Calculated properties

[vdW-DF-C09] TiLuNO2 in Imma, #74 (remark: doubtful: the gap is so narrow that the bands may be inverted): electron effective mass = 0.44 electron masses
[DFT (PBEsol)] Ba3V2O8 in R-3m, -1% biaxial strain in the (0001) plane: electron effective mass = 1.97 electron masses
[DFT (r2SCAN)] HgCd2MgS4 in I-42m, #121, +0.8% uniaxial strain along [100]: electron effective mass = 0.18 electron masses
[DFT-LDA] chalcopyrite GaAgSe2 in I-42d, #122 (remark: doubtful: the gap is so narrow that the bands may be inverted): electron effective mass = 0.04 electron masses